Calculated properties

Formula & Space group & Case & Method & Substitution energy [eV] \\
\hline
hexagonal MnCoGe & P63/mmc & Au substituting for Mn, 1 in 12 & DFT (PBEsol) & 1.1 \\